At the DFT-PBEsol level, wurtzite CdSe (space group P63mc) (+3% uniaxial strain along [0001]) shows a lattice parameter a of 4.268 Å, a lattice parameter c of 7.241 Å, a volumetric mass density of 5.564 g cm⁻³, a mean nearest-neighbor separation of 2.643 Å, a distance from selenium to the closest atom in its first coordination shell of 2.643 Å and a longest Se–neighbour distance in the first coordination sphere of 2.664 Å. In experiments on unstrained CdSe (cadmoselite, P63mc), the density is 5.6738 g/cm³ (X-ray density). In experiments on unstrained CdSe (wurtzite, P63mc), a = 4.298, c = 7.016 Å.
According to DFT (LDA), ScCu2InO4 (space group C2/m) has a distance from indium to the closest atom in its first coordination shell of 2.152 Å and a longest In–neighbour distance in the first coordination sphere of 2.180 Å.
According to rev-vdW-DF2, TaNbP2 (space group Pmc21) has a density of states N(E) averaged over approximately E_F ± 0.4 eV of 0.234 states/eV per atom.
At the DFT-r2SCAN level, TiVCuO4 (space group C2/m) shows a net magnetic moment μ of 0.00 μB per atom.
According to PBE+U, FeCoKF6 (space group P321) has an enthalpy of formation of -2.67 eV per atom.
At the DFT-PBEsol level, ordered Hf0.2Zr0.4Ti0.4N (space group R-3m) (biaxial ε_∥ = -1.6%, (0001) plane) shows an atomic volume of 10.5 Å3/atom.
According to PET-MAD-S 1.6 (machine-learned potential), W3GeSi5 (space group Imm2) (remark: without LO-TO splitting) has a maximum zone-center phonon frequency (no LO-TO splitting) of 450 cm^-1.
At the DFT-PBE level, ordered Sn0.125Ge0.875 (space group P3m1) shows an enthalpy of formation of 0.04 eV per atom.